Simulation summary

When potassium tetrafluoroargentate (KAgF<sub>4</sub>) (C2/m) is calculated with r2SCAN, the magnetic moment is 0.00 μB/atom.
We ran r2SCAN on Ca<sub>2</sub>Pt<sub>2</sub>Zn (Immm) and found that its magnetic moment is 0.00 μB/atom.
When Ag<sub>2</sub>CuMnO<sub>4</sub> (C2) is calculated with PBE, the magnetic moment is 0.25 μB/atom.
When VMoNF5 (P4cc) is calculated with r²SCAN+rVV10, the magnetic moment is 0.12 μB/atom.
When BaAl<sub>2</sub>Se<sub>4</sub> (I422) is calculated with HSEsol, the magnetic moment is 0.00 μB/atom.
We ran r2SCAN on indium thiobromide (InSBr) (P2<sub>1</sub>/c) and found that its magnetic moment is 0.00 μB/atom.
When Lu<sub>2</sub>SeS<sub>2</sub> (Immm) is calculated with HSEsol, the magnetic moment is 0.00 μB/atom.
We ran r²SCAN+U on Na<sub>2</sub>Ca<sub>3</sub>V<sub>2</sub>F<sub>12</sub> (Cm) and found that its magnetic moment is 0.00 μB/atom.